{"formula": "Ag2RhZr", "sg": "I4/mmm, tetragonal", "case": "(1 0 0) surface plane, film thickness 3.8 Å", "xc": "HSE06 hybrid DFT", "remark": "doubtful: it includes the strain energy of another functional's geometry", "surface energy σ [J/m²]": 1.55}
{"formula": "iron monosilicide", "sg": "Pm-3m, cubic", "case": "(1 1 0) surface plane, film thickness 17.4 Å", "xc": "DFT-LDA", "N(E) within ~0.2 eV of E_F [states/eV per atom]": 0.321}
{"formula": "AgAl4Cu15", "sg": "P4/mmm, tetragonal", "xc": "r2SCAN meta-GGA", "enthalpy of formation [eV/atom]": -0.13}
{"formula": "AgAsBaTe3", "sg": "P21/m, monoclinic", "case": "(1 1 0) surface plane, film thickness 3.9 Å", "xc": "TM", "CBM depth below vacuum [eV]": 3.53}
{"formula": "BiLaO2Te", "sg": "I4mm, tetragonal", "case": "(1 0 0) surface plane, film thickness 6.1 Å", "xc": "HSE06 hybrid DFT", "CBM depth below vacuum [eV]": 4.05}
{"formula": "silicon disulfide", "sg": "C2, monoclinic", "case": "germanium-on-silicon substitution (GeSi) (site 1 of 2), site fraction 1/16", "xc": "r2SCAN meta-GGA", "unit-cell parameter a [Å]": 18.73, "lattice parameter b [Å]": 5.203, "unit-cell parameter c [Å]": 5.598, "⟨d⟩ from the doped site to its 4 NNs [Å]": 2.238, "volume change per atom [%]": 0.613}
{"formula": "Cu3Au-type Ir3V", "case": "niobium-on-vanadium substitution (Nb_V), site fraction 1/8", "xc": "DFT-LDA", "remark": "doubtful: it includes the strain energy of another functional's geometry", "substitutional energy [eV]": -0.47}
{"formula": "Bi2MgZr6", "sg": "P31m, trigonal", "case": "neutral magnesium antisite on the zirconium site (MgZr) (12-fold site), supercell of 27 atoms", "xc": "r²SCAN+SOC", "N(E) within ~0.4 eV of E_F [states/eV per atom]": 0.736}
{"formula": "Hg2InSe", "sg": "C2/m, monoclinic", "case": "(1 1 0) surface plane, film thickness 3.9 Å", "xc": "HISS", "CBM depth below vacuum [eV]": 3.77}
{"formula": "TiFe2Si", "sg": "Fm-3m", "case": "(110) surface, 6.0 Å film", "xc": "r2SCAN meta-GGA", "remark": "doubtful", "surface energy σ [J/m²]": 3.02}
{"formula": "B2Co2Pr", "sg": "I4/mmm, tetragonal", "case": "(1 0 1) surface plane, film thickness 9.9 Å", "xc": "PBEsol+SOC", "surface energy σ [J/m²]": 2.62}
{"formula": "MoNi2Zn", "sg": "P4/mmm", "case": "(110) surface, 7.4 Å film", "xc": "BEEF-vdW", "theoretical bandgap [eV]": 0.00}
{"formula": "Pt2SSe7Ti2", "sg": "P3m1, trigonal", "case": "neutral sulfur antisite on the selenium site (SSe) (site 4 of 7), supercell of 36 atoms", "xc": "HSE06+D3(BJ)", "remark": "doubtful: the average over energy may be far from the value at the Fermi level itself, and can even change the other way", "N(E) within ~0.4 eV of E_F [states/eV per atom]": 0.158}
{"formula": "NbS8V2W", "sg": "Imm2, orthorhombic", "case": "chlorine-on-sulfur substitution (Cl_S) (site 2 of 4), site fraction 1/16", "xc": "r²SCAN+D3(BJ)", "substitutional energy [eV]": -0.45}
{"formula": "Al3Co3NbW", "sg": "P4mm, tetragonal", "xc": "GGA-PBEsol", "unit-cell parameter a [Å]": 3.712, "unit-cell parameter c [Å]": 7.775, "ρ [g/cm^3]": 8.286, "average nearest-neighbor distance ⟨d_NN⟩ [Å]": 2.524, "average nearest-neighbor distance around W (CN = 4) [Å]": 2.418}
{"formula": "AsGaIn4Sb4", "sg": "I-4m2, tetragonal", "case": "(1 0 0) surface plane, film thickness 6.7 Å", "xc": "BEEF-vdW", "CBM depth below vacuum [eV]": 4.56}
{"formula": "Al6GaN3P4", "sg": "R3m, rhombohedral", "case": "neutral vacant aluminum site (VAl) (site 5 of 6), relative to the pure elements, supercell of 42 atoms", "xc": "r²SCAN+D3(BJ)", "defect formation enthalpy ΔH_f [eV]": 3.42}
{"formula": "dicobalt boride", "sg": "I4/mcm, tetragonal", "case": "nitrogen-on-boron substitution (NB), site fraction 1/8", "xc": "r²SCAN+rVV10", "substitutional energy [eV]": 2.69}
{"formula": "NiTaTi2", "sg": "P4/mmm, tetragonal", "case": "(1 1 0) surface plane, film thickness 8.4 Å", "xc": "GGA-PBEsol", "theoretical bandgap [eV]": 0.00}
{"formula": "As4BaO16SrZr2", "sg": "C2/m, monoclinic", "xc": "r2SCAN meta-GGA", "remark": "doubtful", "hole effective mass (harmonic mean over directions) [m0]": 4.132}
{"formula": "B3Ga4P7", "sg": "Cm, monoclinic", "case": "neutral vacant phosphorus site (VP) (site 6 of 7), supercell of 42 atoms", "xc": "GGA-PBEsol", "remark": "doubtful: the moment doesn't fit the electron count, so bands are partly filled on this k-mesh", "net spin magnetisation per cell [Bohr magnetons]": 0.872, "highest spin magnetic moment among all atomic sites [Bohr magnetons]": 0.239}
{"formula": "CHf4N4Nb", "sg": "R3m, rhombohedral", "case": "neutral hydrogen in an interstitial position (H_i), relative to the pure elements, supercell of 30 atoms", "xc": "HSE06 hybrid DFT", "remark": "doubtful: it includes the strain energy of another functional's geometry", "defect formation enthalpy ΔH_f [eV]": 1.43}
{"formula": "AsCCr3", "sg": "Cmcm, orthorhombic", "xc": "r2SCAN meta-GGA", "remark": "not the ground state", "unit-cell parameter a [Å]": 3.146, "lattice parameter b [Å]": 10.02, "unit-cell parameter c [Å]": 7.452, "ρ [g/cm^3]": 6.868, "average nearest-neighbor distance ⟨d_NN⟩ [Å]": 2.091, "shortest interatomic distance [Å]": 1.940}
{"formula": "Nb4W3", "sg": "R-3m, rhombohedral", "xc": "r2SCAN meta-GGA", "unit-cell parameter a [Å]": 4.575, "unit-cell parameter c [Å]": 19.58}